trigonal ordered In0.75Al0.25As [#156] (biaxial ε∥ = +0.75%, (0001) plane) was studied in DFT-PBEsol, where its elastic strain energy equals 1.166 meV per atom and its average in-plane normal stress (+ tensile, − compressive) equals 0.914 GPa.
tetragonal Mg4 Nb1 O5 [#87] was studied in DFT-HSE06, where its average volume per atom equals 9.8 A^3/atom.
Within TASK, alpha-NaBH4 [F-43m] is found to have a calculated band-gap energy of 8.81 eV.
trigonal F6 K1 Li1 Pd1 [#149] was studied in PBEsol+DMFT, where its calculated band-gap energy equals 3.29 eV.
Within DFT-r2SCAN, tetragonal Nb1 Ni1 Pt2 [#119] is found to have a calculated band-gap energy of 0.00 eV.
ZnLaYAl [F-43m] was studied in DFT-HSE06, where its C44 equals 54.89 GPa, its Poisson's ratio (Voigt–Reuss–Hill average) equals 0.220, its longitudinal wave velocity of the polycrystalline aggregate equals 4.557 km/s, its isotropic aggregate VS equals 2.732 km/s and its θD from elastic constants equals 305.7 K.
tetragonal Si1 Ti1 Y1 [#129] was studied in MACE-MPA-0 (machine-learned potential), where its average volume per atom equals 20.3 A^3/atom.
tetragonal Au1 In2 Ti1 [#123] (-1.2% [001] uniaxial strain) was studied in HSE12s+SOC, where its DOS near EF (about ±0.2 eV) equals 0.476 states/eV per atom, its Fermi velocity averaged over the Fermi surface equals 5.072 10⁵ m/s, its elastic strain energy equals 0.706 meV per atom and its uniaxial stress (+ tensile, − compressive) equals -1.208 GPa.